Ni7 Pt1 (space group Fm-3m) | DFT-r2SCAN | theoretical density 11.15 g cm⁻³ | energy above the convex hull of competing phases 10 meV per atom | atomisation energy per atom 4.82 eV atom⁻¹ | density of states at the Fermi level 1.11 per eV per atom
CaPd2P2 (space group I4/mmm), (103) surface | r²SCAN+rVV10 | workfunction 4.0 eV
Li3NbS4 (space group P-43m) | DFT-r2SCAN | mean atomic volume 28 Å3/atom
Bi3InSe6 (space group R3m) | r²SCAN+rVV10 | bulk modulus K 34 GPa
Ba1 Cu1 (space group P6_3/mmc), pH: 7 | a Pourbaix diagram | ΔG_pbx (pH 7, 1.23 V) 4.47 eV atom⁻¹ | atomic fraction lost to dissolution or gas evolution at pH 7 and 1.23 V (excluding O and H) 50 % | V(O-containing solid products)/V(parent) at pH 7, E = 1.23 V 0.3
Ac3 O7 U1 (space group Cmcm) | DFT-HSE06 | calculated direct gap Eg^dir 3.75 eV | theoretical density 8.92 g cm⁻³ | energy above the convex hull of competing phases -65 meV per atom
Zr5Sn3 (space group P63/mcm), (11-22) surface | r²SCAN+rVV10 | surface formation energy 1.8 J m⁻²
Sc6SiS4 (space group C2/m) | DFT-r2SCAN | magnetic moment per atom 0.0 Bohr magnetons per atom